DFT results

When randomly placed Ta atoms on Rh sites in Rh (Fm-3m) (12.0 per 100 lattice sites) is calculated with DFT (PBEsol), the electronic density of states at the Fermi energy, N(EF) is 1.1 states/(eV atom).
When randomly placed Ge atoms on Ir sites in Ir (Fm-3m) (2.9 per 100 lattice sites) is calculated with r2SCAN on PBEsol geometries, the electronic density of states at the Fermi energy, N(EF) is 0.84 states/(eV atom).